| Compound | Space group | System | Functional | Remark | Result |
|---|---|---|---|---|---|
| HfO2 | Pca21 | La on Hf's site next to Mg on Hf's site, charge 0, spin 1/2, about C1 symmetry, nucleus: O with 2 Hf at 2.03 Å and 1 La at 2.37 Å, 2.54 Å from the atom with the most spin | r2SCAN on HSE06 geometries | the electron may be partly the host's own | net spin on the atom (in its Voronoi cell) 0.103 electrons |
| 3C-silicon carbide | F-43m | point defect Mg_Si, 3C polytype, charge 0, spin 1, about C3v symmetry, nucleus: Si with 4 C at 1.84 to 1.89 Å, 1.84 Å from the atom with the most spin, mean of 3 alike | HSE06 hybrid DFT | - | net spin on the atom (in its Voronoi cell) -0.002 electrons; net s spin on the atom (in its PAW sphere) -0.003 electrons; net p spin on the atom (in its PAW sphere) -0.006 electrons; net d spin on the atom (in its PAW sphere) 0.006 electrons |
| silicon | - | Cr_i-Sn_Si complex, charge +1, spin 5/2, about C2v symmetry, nucleus: Si with 4 Si at 2.33 to 2.35 Å, 4.8 Å from the atom with the most spin, mean of 2 alike | DD-PBE0 on HSE06 geometries | - | net spin on the atom (in its Voronoi cell) 0.013 electrons |
| monoclinic ZrO2 | P21/c | F on O's site next to Y on Zr's site, charge -1, spin 1/2, on the O site with 3 Zr at a mean 2.09 Å, about C1 symmetry, nucleus: Zr with 7 O at 2.05 to 2.29 Å, 5.71 Å from the atom with the most spin | PBEsol on HSE06 geometries | - | net spin on the atom (in its Voronoi cell) 0.014 electrons |